{"compound": "ordered Hf0.25Zr0.5Ti0.25O2", "space_group": "#21", "system": "-3% biaxial strain in the (001) plane, other dimensions held", "method": "DFT (PBE)", "mean electron effective mass [electron masses]": 0.75}
{"compound": "WSeTe", "space_group": "#187", "system": "+0.75% biaxial strain in the (0001) plane", "method": "rev-vdW-DF2", "mean electron effective mass [electron masses]": 0.45}
{"compound": "CdZn3Te4", "space_group": "Cm", "system": "-2.25% biaxial strain in the (001) plane", "method": "RPBE", "mean electron effective mass [electron masses]": 0.08}
{"compound": "AlGaS2Te", "space_group": "Imm2", "method": "DFT (r2SCAN)", "mean electron effective mass [electron masses]": 0.40}
{"compound": "Hf3ZrO8", "space_group": "P1", "method": "DFT (PBE)", "mean electron effective mass [electron masses]": 1.54}
{"compound": "SrI2", "space_group": "Fm-3m", "system": "+1.5% biaxial strain in the (001) plane", "method": "DFT (r2SCAN)", "remark": "doubtful", "mean electron effective mass [electron masses]": 0.53}
{"compound": "Bi2O3", "space_group": "Fd-3m", "method": "r²SCAN+D3(BJ)", "mean electron effective mass [electron masses]": 0.53}
{"compound": "GeSi5N8", "space_group": "I-4", "system": "-2% biaxial strain in the (110) plane", "method": "DFT (PBEsol)", "mean electron effective mass [electron masses]": 0.61}
{"compound": "Te2V2O9", "space_group": "#43", "system": "-1.5% biaxial strain in the (001) plane", "method": "DFT (PBEsol)", "mean electron effective mass [electron masses]": 5.86}
{"compound": "La3SrAs3S", "space_group": "#187", "method": "RPBE", "mean electron effective mass [electron masses]": 0.88}
{"compound": "TiSi2O6", "space_group": "C222", "system": "on the lattice of SnSi2O6", "method": "AM05", "mean electron effective mass [electron masses]": 2.98}
{"compound": "KLiNb2O6", "space_group": "R3", "system": "-3% biaxial strain in the (0001) plane, other dimensions held", "method": "DFT (PBE)", "remark": "doubtful", "mean electron effective mass [electron masses]": 2.51}